DFT results

rutile-type TiO2 with 1 B on the Ti sublattice and 1 F on the O sublattice per 16-formula-unit cell, minimum-energy configuration among those examined, no residual stress, sp. gr. P1, rutile parent-cell axes (a ≤ b) | r2SCAN+rVV10 (remark: not checked against measurements; the rutile cell can't hold a distortion that may lower it; undoped rutile TiO2 comes out much too soft; includes local shifts around the defects) | site-averaged Ti polar displacement δa: 0.004 Å | average polar displacement of Ti along b: 0.027 Å | avg. Ti polar shift ∥ c: 0.017 Å
sapphire (Al2O3), vacancy–Hf complex (V_Al–Hf_Al), charge 0, spin 1, about C1 symmetry, nucleus: Al with 6 O at 1.84 to 1.99 Å, 3.38 Å from the atom with the most spin | r2SCAN on HSE06 geometries (remark: the isotropic part lacks core polarization) | isotropic component of the aluminum-27 hyperfine interaction: -9.70 MHz | ²⁷Al dipolar hyperfine coupling b (A∥ = a_iso + 2b): 0.46 MHz
amorphous In-Ga-O with In:Ga = 1:1, Ga atom (bonded to 4 O; 3.91 Å from the defect) at an O vacancy (charge 0; the missing O was bonded to 1 In and 2 Ga; nearest metals Ga at 1.4 Å, In at 1.9 Å, Ga at 2.2 Å, In at 3.6 Å and Ga at 3.7 Å) | r2SCAN (remark: such values missed their lab check; a learned potential made the glass) | ⁷¹Ga QCC (C_Q): -10.3 MHz | EFG asymmetry parameter η: 0.48
polar orthorhombic (Pca21) HfO2 with Nd on 6.25% of the cation sites and compensating vacancies on 1.56% of the O sites, (111) film at +2% biaxial strain, one quasi-random Hf30Nd2O63 cell, uniform polarization reversal with oxygen crossing the cation planes, through Pbcm | PBEsol (remark: not checked against measurements) | barrier height for polarization switching: 163.2 meV per formula unit | energy of the polarization-reversed state with respect to the starting state, for a fixed dopant arrangement: -1.3 meV per formula unit | switched charge density along c divided by two (Ps): 70.2 μC/cm2
Sn_3/F-TiN(111) (full F layer on the next N sites), lowest-energy structure found, unreacted with the surface | RPBE (remark: the same calculation in r2SCAN+rVV10 missed its lab check; rests on an intact structure that is metastable against reacting with the surface; an idealized termination) | energy per atom to break the cluster up completely into isolated adatoms on the surface: 1.61 eV | E_(N−1) + E1 − EN (adsorbed clusters and isolated adatom): 2.62 eV
AlN, N–Ga complex (N_i–Ga_Al), charge +2, spin 1/2, about C1 symmetry, nucleus: Al with 5 N at 1.85 to 2.27 Å, 1.94 Å from the atom with the most spin | r2SCAN on HSE06 geometries | ²⁷Al quadrupolar coupling constant: 16.7 MHz | spin-up minus spin-down electron count in the atom's Voronoi cell: 0.011 electrons
an O vacancy near the interface of amorphous Y2O3 on amorphous SiO2, 4.3 Å into the amorphous SiO2 from interface 1, at a site bonded to 2 Si | HSE06 (remark: one site in one model) | net spin moment, q = +2: 0.00 μ_B | d_min(Si–Si) across the vacancy, q = +2: 4.46 Å
zero-bias MIM junction of FE Hf0.5Zr0.5O2(001) (Pca2_1) with Mo(110) on both sides, 8 cation planes thick, ordered alloy, bcc Mo strained to the oxide's in-plane lattice, abrupt single-domain model, P relative to fluorite (cubic), polarization up, one extra O atom between cation planes 6 and 7 from the bottom, 79 Å² per O, neutral, plane index counted from the interface the polarization points away from | r2SCAN+rVV10 (remark: not checked against measurements) | PDOS of cation plane 7 at the Fermi level: 0.0069 per eV per cation | PDOS of cation plane 8 at the Fermi level: 0.15 per eV per cation
reaction Rh(C2H4)2(acac)* → Rh(CH3C(O)CHC(CH2)O)(C2H4)2* + H* on Rh(211) precovered with 7.9 NH per nm², 1.78 nm² cell, acac: acetylacetonate | harmonic transition-state theory on RPBE//rev-vdW-DF2 (remark: may be too fast, as any rise to the separated fragments isn't counted; the reactant is unbound in this method, so this means little) | log10(k1/s⁻¹), forward step, T = 200 °C: -1.4 | log10(k1/s⁻¹), forward step, T = 300 °C: 0.9 | log10(k1/s⁻¹), forward step, T = 400 °C: 2.6
amorphous phase of In-Ga-Zn-O with 5:1:3 cation stoichiometry, O atom (of those within 4 Å) whose 1s level changes most at an O vacancy (charge 0) | LAK with a full core hole on r2SCAN geometries (remark: such values missed their lab check; a learned potential made the glass; some sites may ionize in a larger cell; some sites aren't minima in HSE06) | ΔE_onset at the O K absorption edge (same atom, with defect minus without), mean over 21 sites: -0.34 eV | defect-induced shift of the O K-edge XAS onset for the same atom (lowest of 21 sites): -1.10 eV | chemical shift of the O K absorption edge onset relative to the same atom with no defect (top of the range over 21 sites): 0.14 eV | standard deviation (1σ) of the O K-edge absorption onset shift over 21 sites: 0.29 eV | average defect-induced shift in the oxygen K-edge absorption onset over the 6 sites with 2 In and 1 Ga bonded neighbours, each referenced to the same atom without the defect: -0.21 eV | average defect-induced shift in the oxygen K-edge absorption onset over the 5 sites with 3 In and 1 Zn bonded neighbours, each referenced to the same atom without the defect: -0.46 eV
corundum-type Ga2O3, P incorporated on the O sublattice (P_O), charge state +5, off-site P (interstitial–vacancy-like), free-carrier scattering neglected, defect concentration 1×10²⁰ cm⁻³ | HSE06 (partly with r2SCAN force constants) + T-matrix and Boltzmann transport (remark: the same calculation in r2SCAN missed its lab check on dopants that give free carriers; the defect's scattering is probably a little low) | average inverse phonon lifetime due to defects at 1.5 THz: 30 ns⁻¹ | average inverse phonon lifetime due to defects at 2 THz: 130 ns⁻¹ | average inverse phonon lifetime due to defects at 3 THz: 390 ns⁻¹ | average inverse phonon lifetime due to defects at 4 THz: 260 ns⁻¹ | average inverse phonon lifetime due to defects at 6 THz: 260 ns⁻¹ | average inverse phonon lifetime due to defects at 8 THz: 280 ns⁻¹
diffusion of carbon along the Σ3 (111)[1-10] symmetrical tilt grain boundary in body-centered cubic molybdenum | PBEsol (remark: the same calculation in r2SCAN missed its lab check) | activation energy for diffusion along [1-10] (including any defect formation energy): 2.07 eV | activation energy for diffusion along [11-2] (including any defect formation energy): 2.11 eV | activation energy in the easiest direction minus the bulk value: 0.74 eV | Ea,gb(min) − Ea,bulk + ΔE_seg: -1.67 eV
a free-standing (112) film of 8 cation layers cut from tetragonal (P42/nmc) Hf0.5Zr0.5O2, indexed on a 3.6 × 3.6 × 5.2 Å cell, Hf and Zr in alternate planes, with 2 H2O taken up on each face per 37 Å² cell | r2SCAN+rVV10 (remark: not checked against measurements; it may have no barrier to the lower form; sensitive to the arrangement of H; only metastable) | average bond length of 3-fold coordinated O at the surface with the higher vacuum level: 2.09 Å | mean net atomic charge from Bader analysis for oxygen bonded to 3 cations at the surface with the higher vacuum energy level: -1.31 e | average cation–OH bond length for OH coordinated to 1 cation on the higher-vacuum-level face: 1.99 Å | average net Bader charge of OH with 1 cation neighbor at the higher-vacuum-level surface: -0.67 e | average bond length of 2-fold cation-coordinated OH at the termination with the higher vacuum level: 2.26 Å | average net Bader charge of OH with 2 cation neighbors at the higher-vacuum-level surface: -0.70 e
silanol-terminated alpha-cristobalite SiO2 (101) surface, 4.9 OH nm⁻², all single silanols, etch step (*NH)3SiF + HF(g) + HF(g) → (*NH)2SiF2 + *NH2 + HF(g) (HF breaking the Si-N back bond, with a second HF as the proton's relay; NH in place of three of the site's O neighbours), 1.63 nm² surface cell | rev-vdW-DF2//r2SCAN+rVV10 (remark: r2SCAN+rVV10 missed its lab check on barriers; a better way to the gas may need less; a higher saddle may lie on the way; the saddle covers only a later part of the step) | effective activation energy Ea,eff (largest uphill climb from any state to a later one, desorption included): 0.78 eV
amorphous phase of In-Ga-Zn-O with 10:1:1 cation stoichiometry, O atom (bonded to 3 In and 1 Zn; 3.65 Å from the defect) at an O vacancy (charge +2; the missing O was bonded to 2 In and 1 Zn; nearest metals Zn at 1.9 Å, In at 2.2 Å, In at 2.3 Å, In at 3.2 Å and In at 3.5 Å) | LAK on r2SCAN geometries (remark: such values missed their lab check; a learned potential made the glass; the sign means little, as η is near 1) | C_Q(¹⁷O): -1.78 MHz
amorphous In-Zn-O with In:Zn = 1:1, O atom (bonded to 3 In and 1 Zn; 2.99 Å from the defect) at an O vacancy holding two H (charge 0; as two H on metals; the missing O was bonded to 3 In and 1 Zn; nearest metals Zn at 1.9 Å, In at 2.1 Å, In at 2.2 Å, In at 2.8 Å and In at 3.0 Å) | HSE06 on r2SCAN geometries (remark: such values missed their lab check; a learned potential made the glass) | C_Q(¹⁷O): -1.64 MHz
BN [F-43m, cubic], H–C complex (H_i–C_B), charge 0, C3v symmetry, local vibrational mode: the highest of 2, mainly a stretch of C-H | r2SCAN (remark: rough, as the stretch pulls hard on its neighbours) | harmonic vibrational frequency: 2807 1/cm | harmonic frequency with the defect's H replaced by D: 2055 1/cm | ω_harm (¹²C → ¹³C at the defect's C): 2802 1/cm
TaP [I4_1md, tetragonal], freestanding (001) thin film (t = 1.14 nm), asymmetric slab of 8 atomic layers, ordered H adlayer (9 atoms/nm²) on the Ta-terminated top surface, 300 K, transport along the lower-conductivity in-plane <100> direction | PBEsol on rescaled r2SCAN geometries (remark: not checked against measurements) | ballistic conductance per unit width for a Fermi level shift of -0.2 eV: 5.21 G₀/nm | ballistic conductance per unit width for a Fermi level shift of -0.1 eV: 5.02 G₀/nm | ballistic conductance per unit width for a Fermi level shift of +0.1 eV: 4.01 G₀/nm | ballistic conductance per unit width for a Fermi level shift of +0.2 eV: 2.70 G₀/nm
bare InP(110), band of the Hf-Cl stretch of Cl bonded to Hf (one mode per cell) at the reacting site after the step HfCl4 → HfCl3* + Cl*, 1.5 nm² cell | rev-vdW-DF2 (remark: not checked against measurements; the product may have lower forms) | per-cell infrared absorption intensity for light polarized normal to the surface: 23 km/mol
RP-type layered perovskite Sr4Zr3O10, (001) film, -2% epitaxial strain, P21/c structure | r2SCAN+rVV10 (remark: not checked against measurements; the Ruddlesden-Popper cell can't hold tilts that may lower it) | effective coordination number (ECN) of zirconium: 6 | max. Zr displacement from ideal site: 0.08 Å | max. O displacement from ideal site: 0.49 Å
reaction Cu(iPr-amd)* → Cu* + iPr-amd* on Al-terminated θ-CuAl2(001) precovered with 2.7 CH3CH(CH2)CH3 per nm², 1.83 nm² cell, iPr-amd: N,N'-diisopropylacetamidinate | harmonic transition-state theory on RPBE//rev-vdW-DF2 (remark: the surface itself rearranges; counts from the reactant's rearranged layer; the search may have missed a lower arrangement of the layer; may be too fast, as any rise to the separated fragments isn't counted) | decadic logarithm of the reactive sticking coefficient at 300 °C in the absence of blocking by the layer: -2.1
Ti [P6_3/mmc, hexagonal], freestanding (10-10) thin film (t = 0.51 nm), 4 atomic layers thick, outermost Ti layer on each side 0.85 Å from the subsurface layer before relaxation | PBEsol on rescaled r2SCAN geometries (remark: not checked against measurements) | per-atom excess energy E_exc vs. bulk (0 K): 0.929 eV atom⁻¹ | (E − E_bulk)/A at 0 K (A the nominal surface area): 2.24 J m⁻²
bare Pd(111) surface, C atom (bonded to O and Mo, and to 2 Pd of the surface) of intact adsorbed Mo(CO)6, adsorption density 0.95 nm⁻² | r2SCAN on r2SCAN+rVV10 geometries (remark: at best metastable, as a reacted form is lower) | ground-state QTAIM charge of C: 0.70 e | q_Bader(C) with the core hole (hole charge included): -0.01 e | adsorbate Bader electron gain in the core-hole state (overstates charge transfer): 1.11
amorphous In-Ga-O with In:Ga = 2:1, Ga atom (bonded to 5 O; 3.68 Å from the defect) at an O vacancy holding two H (charge 0; as two H on metals; the missing O was bonded to 2 In and 2 Ga; nearest metals Ga at 2.0 Å, Ga at 2.0 Å, In at 2.6 Å, In at 2.6 Å and Ga at 3.5 Å) | HSE06 on r2SCAN geometries (remark: such values missed their lab check; a learned potential made the glass) | ⁷¹Ga QCC (C_Q): 26.7 MHz